Calculated properties

TlB2F7 in R-3m by r²SCAN0 => theoretical band-gap energy 8.72 eV
Cs2NiAs2 in #63 by r²SCAN+rVV10 => volume per atom 31.2 A^3/atom
Cs2LiVO4 in #82 by r2SCAN meta-GGA => theoretical density 4.46 g/cm³, formation energy ΔEcp relative to the most competing phases 42 meV/atom, E_coh 4.78 eV per atom
BiInO3 in #33 by r2SCAN meta-GGA => E_f -1.54 eV per atom